Simulation summary

## monoclinic MnFe2V3O12 (Cc)
r2SCAN+U results
density: 4.56 g/cm3

## orthorhombic Cs6V2Br5F7 (Amm2)
r2SCAN+U results
density: 3.87 g/cm3
ΔE vs. competing phases: 110 meV/atom

## tetragonal LuThN2 (I41/amd)
r²SCAN results
density: 11.71 g/cm3
ΔE vs. competing phases: 93 meV/atom
cohesive energy (E_coh): 6.77 eV/atom
D(E_F): 0.26 per eV per atom

## orthorhombic CsC (Pnma)
r2SCAN+rVV10 results
density: 3.96 g/cm3
ΔE vs. competing phases: 209 meV/atom
cohesive energy (E_coh): 4.09 eV/atom

## orthorhombic TlWSbO6 (Ima2)
r²SCAN results
density: 7.35 g/cm3
ΔE vs. competing phases: -32 meV/atom
cohesive energy (E_coh): 5.13 eV/atom

## hexagonal CaZnOS (calcium zinc oxysulfide) (P63mc)
r2SCAN+rVV10 results
density: 3.74 g/cm3
ΔE vs. competing phases: 9 meV/atom
cohesive energy (E_coh): 4.57 eV/atom
experiment: density = 3.66 g/cm³ (hexagonal, calculated from lattice parameters)

## orthorhombic CeRhZn (Pnma)
r²SCAN results
density: 8.80 g/cm3
ΔE vs. competing phases: 10 meV/atom
cohesive energy (E_coh): 4.32 eV/atom
D(E_F): 1.35 per eV per atom

## Na6MgSi8 (Pa-3)
r²SCAN results
density: 1.64 g/cm3
ΔE vs. competing phases: 76 meV/atom
cohesive energy (E_coh): 3.03 eV/atom

## rhombohedral AgCrSe2 (silver chromium diselenide) (R3m)
GGA-PBE results
density: 6.15 g/cm3
ΔE vs. competing phases: 22 meV/atom
cohesive energy (E_coh): 3.33 eV/atom

## hexagonal Rb3P (rubidium phosphide) (P63/m)
r²SCAN results
density: 2.50 g/cm3
ΔE vs. competing phases: 12 meV/atom
cohesive energy (E_coh): 1.68 eV/atom
D(E_F): 0.21 per eV per atom

## tetragonal LuRhB (I41md)
r²SCAN results
density: 10.37 g/cm3
ΔE vs. competing phases: 210 meV/atom
cohesive energy (E_coh): 5.98 eV/atom
D(E_F): 0.71 per eV per atom

## trigonal NaYTeSe (P3m1)
r2SCAN+rVV10 results
density: 4.67 g/cm3
ΔE vs. competing phases: 30 meV/atom
cohesive energy (E_coh): 4.43 eV/atom